Formula  System  Functional  Remark  Result
amorphous In-Ga-Zn-O (In:Ga:Zn = 2:1:3)  O atom (bonded to 1 In and 2 Zn; 4.00 Å from the defect) at an O vacancy holding one H (charge -1; as H on metal; the missing O was bonded to 1 In, 2 Ga and 1 Zn; nearest metals Ga at 1.3 Å, In at 1.7 Å, Zn at 2.7 Å, Ga at 3.1 Å and Zn at 3.3 Å)  r2SCAN  such values missed their lab check; a learned potential made the glass; metals trap two of the electrons, and in HSE06 such forms are almost never as stable as charge +1  quadrupole coupling C_Q of ¹⁷O 5.12 MHz; field-gradient asymmetry η 0.34
a-InGaO (In:Ga = 3:1)  O atom (bonded to 3 In and 1 Ga; 3.63 Å from the defect) at an O vacancy (charge 0; the missing O was bonded to 2 In and 1 Ga; nearest metals Ga at 1.6 Å, In at 2.0 Å, In at 2.6 Å, In at 2.9 Å and In at 3.7 Å)  r2SCAN  such values missed their lab check; a learned potential made the glass  quadrupole coupling C_Q of ¹⁷O -2.32 MHz; field-gradient asymmetry η 0.46
amorphous In-Ga-Zn-O (In:Ga:Zn = 4:2:3)  O atom (bonded to 4 In; 3.16 Å from the defect) at interstitial H (charge -1; as H on metal; nearest metals In at 1.8 Å, In at 2.2 Å, Zn at 2.4 Å, In at 2.5 Å and In at 3.1 Å)  LAK on r2SCAN geometries  such values missed their lab check; a learned potential made the glass; usually not the lowest form at this charge  quadrupole coupling C_Q of ¹⁷O 2.35 MHz
amorphous In-Ga-Zn-O (In:Ga:Zn = 1:4:1)  O atom (bonded to 2 In and 1 Ga; 3.18 Å from the defect) at interstitial H (charge -1; as H on metal; nearest metals Ga at 1.6 Å, Ga at 2.9 Å, Ga at 3.1 Å, In at 3.2 Å and In at 3.2 Å)  r2SCAN  such values missed their lab check; a learned potential made the glass; usually not the lowest form at this charge; includes a lasting rearrangement of the glass  quadrupole coupling C_Q of ¹⁷O 4.34 MHz; field-gradient asymmetry η 0.56
amorphous InGaZnO4 generated with a cooling rate of 270 K/ps  O atom (bonded to 1 In and 3 Zn; 3.17 Å from the defect) at an O vacancy holding one H (charge +1; as H on metal; the missing O was bonded to 2 In and 1 Ga; nearest metals Ga at 1.9 Å, In at 2.3 Å, In at 2.6 Å, Zn at 2.8 Å and In at 3.1 Å)  LAK on r2SCAN geometries  such values missed their lab check; a learned potential made the glass; the sign means little, as η is near 1  quadrupole coupling C_Q of ¹⁷O -2.33 MHz
amorphous In-Ga-Zn-O (In:Ga:Zn = 5:1:3)  O atom (bonded to 3 In and 1 Zn; 2.83 Å from the defect) at an O vacancy holding one H (charge +1; as H on metal; the missing O was bonded to 3 In and 1 Zn; nearest metals In at 2.0 Å, In at 2.2 Å, Zn at 2.2 Å, In at 2.7 Å and In at 3.5 Å)  LAK on r2SCAN geometries  such values missed their lab check; a learned potential made the glass  quadrupole coupling C_Q of ¹⁷O -1.57 MHz
amorphous Ga-Zn oxide (Ga:Zn = 1:5)  O atom (bonded to 1 Ga and 3 Zn; 2.84 Å from the defect) at an O vacancy (charge 0; the missing O was bonded to 1 Ga and 3 Zn; nearest metals Zn at 1.3 Å, Zn at 1.6 Å, Zn at 1.8 Å, Ga at 2.3 Å and Zn at 3.3 Å)  LAK on r2SCAN geometries  such values missed their lab check; a learned potential made the glass; the sign means little, as η is near 1  quadrupole coupling C_Q of ¹⁷O -3.22 MHz
a-InZnO (In:Zn = 1:3)  O atom (neighbours Zn at 1.97 Å (which has 4 O), Zn at 2.00 Å (4 O), In at 2.08 Å (5 O), In at 2.37 Å (5 O); 2.54 Å from the defect) at an O vacancy holding two H (charge 0; as two H on metals; the missing O was bonded to 3 In and 1 Zn; nearest metals In at 2.1 Å, Zn at 2.1 Å, In at 2.2 Å, In at 2.6 Å and Zn at 2.9 Å)  LAK on r2SCAN geometries  such values missed their lab check; a learned potential made the glass  quadrupole coupling C_Q of ¹⁷O -3.27 MHz; field-gradient asymmetry η 0.61
amorphous In-Ga-Zn-O (In:Ga:Zn = 2:3:1)  O atom (bonded to 2 In, 1 Ga and 1 Zn; 2.80 Å from the defect) at an O vacancy holding one H (charge -1; as H on metal; the missing O was bonded to 1 In and 2 Ga; nearest metals Ga at 1.8 Å, Ga at 1.8 Å, In at 2.1 Å, Ga at 3.6 Å and Ga at 3.6 Å)  r2SCAN  such values missed their lab check; a learned potential made the glass; it may ionize in a larger cell; metals trap two of the electrons, and in HSE06 such forms are almost never as stable as charge +1  quadrupole coupling C_Q of ¹⁷O 2.97 MHz; field-gradient asymmetry η 0.67
amorphous In-Ga-Zn oxide (In:Ga:Zn = 1:1:2)  O atom (bonded to 4 Zn at 1.93 to 2.08 Å), defect-free, quenched sample 5  r2SCAN  such values missed their lab check; a learned potential made the glass  quadrupole coupling C_Q of ¹⁷O 1.69 MHz; field-gradient asymmetry η 0.22
a-InZnO (In:Zn = 1:1)  O atom (bonded to 2 In and 2 Zn; 3.82 Å from the defect) at an O vacancy holding one H (charge +1; as H on metal; the missing O was bonded to 1 In and 3 Zn; nearest metals Zn at 1.7 Å, In at 2.2 Å, Zn at 2.4 Å, Zn at 2.5 Å and In at 3.3 Å)  LAK on r2SCAN geometries  such values missed their lab check; a learned potential made the glass  quadrupole coupling C_Q of ¹⁷O 3.24 MHz
amorphous In-Ga-Zn-O (In:Ga:Zn = 3:1:2)  O atom (neighbours Ga at 1.86 Å (which has 4 O), Ga at 1.96 Å (4 O), In at 2.27 Å (5 O), In at 2.57 Å (6 O); 2.08 Å from the defect) at an O vacancy (charge 0; the missing O was bonded to 1 In, 2 Ga and 1 Zn; nearest metals In at 1.7 Å, Ga at 2.0 Å, Zn at 2.1 Å, Ga at 2.2 Å and In at 3.7 Å)  LAK on r2SCAN geometries  such values missed their lab check; a learned potential made the glass; it may ionize in a larger cell  quadrupole coupling C_Q of ¹⁷O 4.80 MHz; field-gradient asymmetry η 0.14
amorphous In-Ga-Zn-O (In:Ga:Zn = 1:2:1)  O atom (neighbours Ga at 1.88 Å (which has 5 O), Zn at 1.89 Å (3 O), Zn at 2.11 Å (4 O), In at 2.36 Å (6 O); 2.41 Å from the defect) at an O vacancy holding one H (charge +1; as H on metal; the missing O was bonded to 1 Ga and 3 Zn; nearest metals Zn at 1.7 Å, Zn at 1.9 Å, Zn at 2.1 Å, Ga at 2.7 Å and In at 3.5 Å)  r2SCAN  such values missed their lab check; a learned potential made the glass; the sign means little, as η is near 1  quadrupole coupling C_Q of ¹⁷O 2.96 MHz; field-gradient asymmetry η 0.86
amorphous In-Ga-Zn-O (In:Ga:Zn = 4:1:1)  O atom (bonded to 3 In and 1 Ga; to 2 In and 1 Ga without the defect; 3.67 Å from the defect) at interstitial H (charge -1; as H on metal; nearest metals Zn at 1.7 Å, Ga at 1.7 Å, Zn at 2.3 Å, Zn at 2.7 Å and Ga at 3.1 Å)  r2SCAN  such values missed their lab check; a learned potential made the glass; usually not the lowest form at this charge; the sign means little, as η is near 1  quadrupole coupling C_Q of ¹⁷O -3.09 MHz; field-gradient asymmetry η 0.98
amorphous In-Ga-Zn-O (In:Ga:Zn = 1:3:2)  O atom (bonded to 1 In, 1 Ga and 2 Zn at 1.91 to 2.20 Å), defect-free, quenched sample 7  HSE06 on r2SCAN geometries  such values missed their lab check; a learned potential made the glass  quadrupole coupling C_Q of ¹⁷O -3.14 MHz
amorphous In-Ga-Zn-O (In:Ga:Zn = 2:1:1)  O atom (bonded to 2 In and 2 Zn; 3.63 Å from the defect) at an O vacancy (charge 0; the missing O was bonded to 2 In and 2 Zn; nearest metals In at 1.3 Å, In at 1.8 Å, Zn at 2.3 Å, Zn at 2.7 Å and Ga at 3.5 Å)  r2SCAN  such values missed their lab check; a learned potential made the glass; includes a lasting rearrangement of the glass  quadrupole coupling C_Q of ¹⁷O -1.82 MHz; field-gradient asymmetry η 0.32
amorphous In-Ga-Zn oxide (In:Ga:Zn = 2:2:1)  O atom (bonded to 3 In; 3.93 Å from the defect) at interstitial H (charge -1; as H on metal; nearest metals Ga at 1.8 Å, In at 1.9 Å, Ga at 2.8 Å, In at 3.1 Å and In at 3.3 Å)  HSE06 on r2SCAN geometries  such values missed their lab check; a learned potential made the glass; usually not the lowest form at this charge  quadrupole coupling C_Q of ¹⁷O 5.59 MHz
a-InGaO (In:Ga = 1:2)  O atom (bonded to 1 In and 2 Ga; to 3 Ga without the defect; 2.80 Å from the defect) at interstitial H (charge -1; as H on metal; nearest metals Ga at 1.5 Å, Ga at 2.2 Å, Ga at 2.8 Å, Ga at 3.1 Å and Ga at 3.7 Å)  LAK on r2SCAN geometries  such values missed their lab check; a learned potential made the glass; usually not the lowest form at this charge; includes a lasting rearrangement of the glass; the sign means little, as η is near 1  quadrupole coupling C_Q of ¹⁷O -4.31 MHz
a-InGaO (In:Ga = 2:1)  O atom (bonded to 3 In and 1 Ga; 3.15 Å from the defect) at an O vacancy (charge +2; the missing O was bonded to 1 In and 2 Ga; nearest metals Ga at 2.3 Å, Ga at 2.4 Å, In at 2.4 Å, Ga at 3.1 Å and Ga at 3.1 Å)  r2SCAN  such values missed their lab check; a learned potential made the glass; the structure isn't a minimum in HSE06; includes a lasting rearrangement of the glass  quadrupole coupling C_Q of ¹⁷O 2.24 MHz; field-gradient asymmetry η 0.80
amorphous In-Ga-Zn oxide (In:Ga:Zn = 10:1:1)  O atom (bonded to 2 In and 1 Ga; 3.53 Å from the defect) at interstitial H (charge -1; as a hydroxyl; nearest metals Zn at 2.5 Å, In at 2.6 Å, In at 2.6 Å, In at 3.0 Å and In at 3.3 Å)  r2SCAN  such values missed their lab check; a learned potential made the glass; it may ionize in a larger cell; metals trap two of the electrons, and in HSE06 such forms are almost never as stable as charge +1  quadrupole coupling C_Q of ¹⁷O 4.69 MHz; field-gradient asymmetry η 0.61
amorphous In-Ga-Zn oxide (In:Ga:Zn = 3:2:1)  O atom (bonded to 2 In and 1 Ga; 3.95 Å from the defect) at interstitial H (charge -1; as H on metal; nearest metals Zn at 1.8 Å, In at 1.9 Å, Ga at 2.9 Å, Zn at 3.1 Å and In at 3.1 Å)  r2SCAN  such values missed their lab check; a learned potential made the glass; usually not the lowest form at this charge  quadrupole coupling C_Q of ¹⁷O 5.86 MHz; field-gradient asymmetry η 0.11
amorphous In-Ga-Zn-O (In:Ga:Zn = 3:1:1)  O atom (bonded to 2 In and 1 Ga; 2.65 Å from the defect) at interstitial H (charge -1; as H on metal; nearest metals Ga at 1.7 Å, In at 1.8 Å, Zn at 2.7 Å, In at 3.2 Å and In at 3.3 Å)  HSE06 on r2SCAN geometries  such values missed their lab check; a learned potential made the glass; usually not the lowest form at this charge  quadrupole coupling C_Q of ¹⁷O 2.96 MHz
a-InGaO (In:Ga = 1:1)  O atom (bonded to 3 In; 3.37 Å from the defect) at an O vacancy holding two H (charge +2; as one H on metal and a hydroxyl; the missing O was bonded to 2 In and 1 Ga; nearest metals Ga at 1.9 Å, In at 2.3 Å, In at 2.3 Å, Ga at 3.6 Å and In at 3.7 Å)  LAK on r2SCAN geometries  such values missed their lab check; a learned potential made the glass  quadrupole coupling C_Q of ¹⁷O 5.04 MHz
non-crystalline Ga2O3  O atom (bonded to 3 Ga; 3.52 Å from the defect) at an O vacancy holding one H (charge +1; as H on metal; the missing O was bonded to 3 Ga; nearest metals Ga at 1.8 Å, Ga at 2.0 Å, Ga at 2.9 Å, Ga at 3.0 Å and Ga at 3.4 Å)  HSE06 on r2SCAN geometries  such values missed their lab check; a learned potential made the glass  quadrupole coupling C_Q of ¹⁷O 4.60 MHz